Simulation summary

- In_Ru defect 4.2 Å beneath the CsCl-type RuSi(110) surface with mixed Ru/Si termination: BEEF-vdW on rescaled rev-vdW-DF2 geometries (remark: the same calculation in rev-vdW-DF2 missed its lab check on pure metals) substitution energy (In taken from gaseous InH3 minus 3/2 H2, Ru returned to solid Ru) 2.50 eV
- short-circuited CoSi2(001)/Hf0.5Zr0.5O2(001)/CoSi2(001) capacitor with a ferroelectric Pca2_1 film and Co-terminated electrodes, 8 cation planes thick, ordered alloy, fluorite-type CoSi2 strained to fit the film, abrupt single-domain model, polarization counted from cubic fluorite, planes counted from the interface that the polarization points away from: r2SCAN+rVV10 (remark: not checked against measurements; the electrode is strained by up to 5.1%) mean cation Bader charge in cation plane 1 2.61 e, mean cation Bader charge in cation plane 2 2.66 e, mean cation Bader charge in cation plane 3 2.66 e, mean cation Bader charge in cation plane 4 2.67 e, mean cation Bader charge in cation plane 5 2.67 e, mean cation Bader charge in cation plane 6 2.67 e
- the gas-phase dissociative ionization e⁻ + Si(nPr)(OMe)3 → Si(nPr)(OMe)2⁺ + OCH3 + 2 e⁻: ωB97M-V//ωB97X-D3(BJ) (remark: not checked against measurements) thermochemical threshold energy at 0 K 10.89 eV
- HfSi [Pnma], (201) surface, outer planes as cut: Hf/Hf/HfSi/Si at depths of 0.0/0.1/0.7/1.4 Å, axes: 6.9 × 3.8 × 5.2 Å: r2SCAN+rVV10//rev-vdW-DF2 (remark: not checked against measurements) work function 3.5 eV